Simulation summary

Q: What does r²SCAN give for BaSrTaN3 in C2/c?
A: The dNN(Ta–N) is 1.93 Å, the dNN(Sr–N) is 2.52 Å and the dNN(Ba–N) is 2.92 Å.

Task: estimate the r²SCAN result for Hf5Fe4Ir in P4/mmm.
Answer: dNN(Hf–Fe) 2.69 Å and dNN(Hf–Ir) 2.82 Å

Task: estimate the r2SCAN+rVV10 result for BaIrCl6 in C2/c.
Answer: dNN(Ir–Cl) 2.30 Å and dNN(Ba–Cl) 3.16 Å

Task: estimate the r²SCAN result for PtCu in P-6m2.
Answer: dNN(Pt–Cu) 2.66 Å